Calculated properties

When Fe2 Mn1 Ni5 Pd4 (Pmmm) is calculated with PET-OMat-S (machine-learned potential), the lowest zone-center optical phonon frequency (negative if imaginary) is 85.63 cm-1.